HSEsol+SOC predicts that an ordered PbS0.6Se0.4(110) slab (C2/m, no. 12) (8.0 Å thin film) has an E_vac − E_CBM of 3.89 eV.
HSE gives C substituting for O (site 2 of 8) in BiTaO4 (P-1) (3.12% C) a unit-cell parameter a of 5.612 Å, a b-axis lattice constant of 7.817 Å, a cell length c of 7.794 Å, an average of the 2 shortest interatomic distances from the doping site of 2.232 Å and a ΔV_atom/V_atom of 1.404 %.